K3BP2 (C2/c, #15), (110) facet, 12.3 Å film / r2SCAN+D3(BJ) / ionization energy: 2.92 eV
AuGaTe3 (P-1), (001) surface, 12.5 Å film / r²SCAN / ionization energy: 5.00 eV
TlNa4I5 (Immm, #71), (010) facet, 13.2 Å film / MS-B86bl / ionization energy: 5.59 eV
ordered In0.75Al0.25As (P3m1, #156), (11-20) facet, 6.3 Å film / r2SCAN+rVV10 / ionization energy: 5.51 eV